First-principles data

[transition-state theory on rev-vdW-DF2//r²SCAN+rVV10] TiN(111), with a full layer of O in the places of the next N, and H on one O in three, H2 adsorbed, 0.93 nm² cell (remark: not checked against measurements): log10 k_des (k_des in s⁻¹) for desorption of the intact molecule at 150 °C = 12.8, log10 k_des (k_des in s⁻¹) for desorption of the intact molecule at 250 °C = 12.8, log10 k_des (k_des in s⁻¹) for desorption of the intact molecule at 350 °C = 12.8, log10 k_des (k_des in s⁻¹) for desorption of the intact molecule at 450 °C = 12.7
[r²SCAN+rVV10] hydroxylated monoclinic ZrO2(001), with 7.5 bridging OH per nm², reaction O-H* + Hf(NEtMe)4 → O-Hf(NEtMe)3* + HNEtMe (first ligand exchange), 1.07 nm² cell (remark: crowded by its periodic images): Δμ_z per cell at the TS relative to the surface before reaction (z along the outward normal) = 0.40 e Å
[r²SCAN] HfN (hafnium(III) nitride) (Fm-3m), hydrogen trapped by the nitrogen vacancy, H coordinated by 6 Hf, vacancy formation energy included, H referenced to H2 gas and removed N to elemental N (remark: not checked against measurements): solution energy without ZPE correction = 3.06 eV, ZPE-corrected solution energy = 3.06 eV
[HSE06] ordered Hf0.5Zr0.5O2 (P-1), O-site C (C_O), ordered alloy, Wyckoff 2i, site environment 1 Hf + 2 Zr + 1 O, d_avg = 2.20 Å: full width at half maximum of the emission band at 300 K for electron capture at charge +4 = 0.78 eV
[PBEsol + Boltzmann transport with a constant relaxation time] TaRuB (Pmma), r2SCAN-optimized geometry with lattice parameters b < c < a (remark: the same calculation in r2SCAN missed its lab check on Hall coefficients for a constant mean free path; a component's sign depends on the scattering that is assumed; so anisotropic that a polycrystal's value can lie far from the mean): ordinary R_H (B ∥ a, B → 0, 295 K) = 0.534 ×10⁻¹⁰ m³/C, 295 K ordinary Hall coeff. (low field, B along b, − for electrons, + for holes) = -10.8 ×10⁻¹⁰ m³/C, 295 K low-field ordinary Hall coefficient (B along c, electrons negative, holes positive) = -1.78 ×10⁻¹⁰ m³/C, directional mean of the ordinary Hall coefficient for ω_cτ ≪ 1 at 295 K (R_H < 0 for electrons) = -4.00 ×10⁻¹⁰ m³/C
[HSE06] zinc blende cadmium monosulfide, P interstitial (P_i) (remark: a lower state may be missing; the guest may have taken a host atom's site; this method missed its lab check): (0/-) level relative to the valence band maximum = 1.92 eV, (0/-) level's depth below the conduction band minimum = 0.18 eV
[PBEsol] interstitial C in a stack of amorphous Al2O3 between Mo(110) electrodes, 1.3 Å from the electrode's outer plane at interface 1, 8.9×10¹³ per cm² (remark: one site in one model; includes a wider rearrangement of the stack; another form of the defect shifts it differently; only its sign was checked against measurements): shift in electron barrier height (positive if the EWF increases) = -0.22 eV
[HSE06] interstitial F in a stack of orthorhombic Hf0.5Zr0.5O2 between W(001) electrodes with 6.0 more O per nm², interface 1, 2.5 Å from the electrode's surface plane, 7.5×10¹³ /cm² (remark: one site in one model; the defect moves or rebonds away from this site; includes a wider rearrangement of the stack; not checked against measurements): E^f at E_F of the metal electrode, vs. F2 molecules = -5.04 eV
[rev-vdW-DF2] the reaction cyclo[C(CHCH3)CHCHCHCH]* → cyclo[C(CHCH2)CHCHCHCH]* + H* on Ni(111): d_TS(C-H), breaking bond = 1.42 angstrom, imaginary frequency of the transition state (magnitude, rigid slab) = 812 1/cm, net charge on the adsorbate at the saddle point (Bader partitioning) = -0.49 e, zero-point energy contribution to the forward activation barrier = -0.16 eV
[r²SCAN with half a core hole] amorphous In-Ga-Zn oxide (In:Ga:Zn = 5:1:3), O atom (neighbours Zn at 2.05 Å (which has 4 O), In at 2.15 Å (6 O), In at 2.21 Å (5 O), In at 2.27 Å (6 O); 2.4 Å from the defect) at an O vacancy (charge +2; the missing O was bonded to 4 In; nearest metals In at 2.2 Å, In at 2.4 Å, In at 2.4 Å, In at 2.4 Å and Zn at 3.6 Å), 1 eV broadening, energy scale calibrated to ZnO's measured peak (remark: such values missed their lab check; a learned potential made the glass): photon energy at which the O K-edge absorption cross section first reaches 0.25 Mb = 531.55 eV, O K-edge absorption centroid position in the 528–548 eV window = 538.01 eV, O K-edge XANES peak energy (peak 1 of 4) = 533.7 eV, O K-edge absorption peak energy (2nd of 4 peaks) = 537.4 eV, position of the 3rd of 4 oxygen K-edge X-ray absorption peaks = 539.3 eV, location of the 4th of 4 maxima in the O K-edge absorption cross-section = 546.1 eV
[DD-PBE0 on r²SCAN geometries] an extra Y atom in amorphous Si3N4, mean over cells' lowest sites (remark: not checked against measurements; a learned potential made the glass; the guest binds to a flaw of the glass in some cells): (3+/+) level relative to the valence band maximum = 1.83 eV
[HSE06] InAl7N8 (Cm), Mo on In's site, an ordered alloy: 0–0 transition energy for electron capture starting from charge state +2 = 2.89 eV, Franck-Condon shift d_FC for capture of an electron by a center of charge +2 = 0.80 eV, mean phonon energy of the q → q − 1 electron-capture transition with q = +2 = 98 meV, lower bound on the Huang–Rhys factor S for electron capture in charge state +2 = 8.2, classical energy barrier to non-radiative electron capture by the defect in charge state +2 = 1.37 eV, emission peak energy for radiative electron capture in charge state +2 = 2.09 eV